Formula & Case & Method & Remark & Energy relative to the polar Pca21 phase [meV per formula unit] \\
\hline
antipolar Pbca-Hf$_{0.5}$Zr$_{0.5}$O$_2$ with 18.8% of the host cations replaced by gallium and 4.69% of the oxygen sites left vacant to compensate & fully relaxed, single Hf$_{13}$Zr$_{13}$Ga$_6$O$_{61}$ SQS & GGA-PBEsol & not checked against measurements & -7.7 \\